Computed values

compound	symmetry	system	functional	work function [eV]
CoWP	Pnma	(001) surface, 6.7 Å film	DFT-r2SCAN	4.3
ordered NbW0.5Mo0.5 (010) surface	Cmmm	6.8 Å film	DFT-PBEsol	4.8
L12 PdFe3 (111) surface	-	8.6 Å film	DFT-r2SCAN	4.7
AsPTe3	-	neutral P vacancy in a sheet, 30-atom cell	DFT-r2SCAN	4.9